First-principles data

RbK2I3 [P-3m1]; HSE06; calculated band-gap energy 4.83 eV
ScSCl [Pmmn]; r²SCAN+rVV10; calculated band-gap energy 2.35 eV